{"formula": "adsorbate-free Ru (0001) facet", "case": "surface Ru atom (bonded to 9 Ru, and to N and Hf of the adsorbate; 0.2 Å above the adsorbate-free surface's top heavy atom; one of 2 alike) beside intact adsorbed Hf(NEtMe)4, coverage 0.63 per nm²", "xc": "RPBE ΔSCF on r²SCAN+rVV10 geometries", "remark": "its lab check passed, but had no case like this", "Ru 3d5/2 BE (vs. EF, one-point calibration to experiment) [eV]": 279.72, "Ru 3d5/2 CLS relative to the substrate component [eV]": -0.27}